RbCsBr$_{2}$ (space group P$\bar{3}$m1) by GW (G0W0@PBE) -> calculated electronic band gap 6.84 eV
AlGaMn$_{4}$B$_{4}$ (space group C2/m), (010) biaxial strain, ε = +0.5% by GGA-PBE -> volume per atom 9.3 A^3/atom
NiPtFe (space group P3m1), (0001) biaxial strain, ε = -0.5% by GGA-PBE -> volume per atom 13.0 A^3/atom
CdMg$_{2}$Cu$_{3}$Sb$_{4}$ (space group P$\bar{4}$2m), under 2 GPa by GGA-PBEsol -> dilatation ΔV/V -3.179 %
Cd3Mg3SeTe5 (space group Cm) by PET-OMat-S (machine-learned potential) (remark: without LO-TO splitting) -> highest-frequency Γ mode without LO–TO splitting 272 cm^-1
beta-pyrochlore Os$_{2}$CsO$_{6}$, under 12 GPa by r²SCAN+D3(BJ)+SOC -> density of states N(E) averaged over approximately E$_{F}$ ± 0.4 eV 0.523 states/eV per atom
SnHfCaPbO$_{6}$ (space group F$\bar{4}$3m) by GGA-PBEsol -> lowest q = 0 optical phonon frequency ν$_{opt}$ (minus sign if imaginary) -205.1 cm^-1, one-third of the trace of the high-frequency dielectric tensor 5.311
ordered In₀.₅Ga₀.₂₅Al₀.₂₅Sb (space group Pmm2), uniaxially strained by -1% along [010] by MACE-MPA-0 (machine-learned potential) -> E$_{strained}$ − E$_{unstrained}$ 0.586 meV atom⁻¹, axial stress under uniaxial loading (tensile positive) -0.575 GPa
W3Ge2Si4 (space group I4/mmm) by DFT-LDA -> density of states N(E) averaged over approximately E$_{F}$ ± 0.2 eV 0.158 states/eV per atom
W3MoSSe7 (space group P3m1) by GFN1-xTB (tight binding) -> CBM effective mass 0.69 m0
AlIn$_{2}$Sb$_{3}$ (space group P3m1), +1% strain applied along the [11$\bar{2}$0] axis by GW (G0W0@PBE) (remark: doubtful: the step to a band edge, which was taken from another method's bands, may not hold here) -> calculated direct gap E$_{g}$,dir 0.949 eV
Y$_{2}$MgO$_{4}$ (space group I4/mmm) by r²SCAN -> ΔH$_{f}$ -3.46 eV atom⁻¹